Simulation summary

We ran PET-OMat-S (machine-learned potential) on Y₂RhNiAl [Imm2] and found that its energy of formation is -0.7 eV/atom.